First-principles data

Within r²SCAN+SOC, Cu2BaSe2 (space group I4/mmm, no. 139) (-1.5% equibiaxial strain in (001)) is found to have an electron effective mass of 0.24 mₑ.

Within DFT (LDA), B2 rhodium aluminide (space group Pm-3m, no. 221) (at 6 GPa) is found to have an elastic constant C44 of 135.9 GPa, an isotropic Poisson ratio (VRH) of 0.305, a polycrystalline longitudinal elastic wave velocity vl of 6.862 km s⁻¹, a speed of sound (shear waves, polycrystal) of 3.638 km s⁻¹ and a Debye temperature ΘD from the average sound velocity of 521.2 K.

body-centered cubic elemental barium (ε_[111] = -1.2%, uniaxial) was studied in optB86b-vdW, where its D(E) averaged from about 0.2 eV below to about 0.2 eV above EF equals 1.233 states/eV per atom, its ⟨vF⟩ equals 4.039 10⁵ m/s, its E(ε) − E(0) equals 0.766 meV/atom and its uniaxial tensile stress (negative in compression) equals -0.296 GPa.

Within DFT (LDA), Hf4CN2 (space group I4/mmm, no. 139) is found to have a D(E) averaged from about 0.2 eV below to about 0.2 eV above EF of 0.459 states/eV per atom.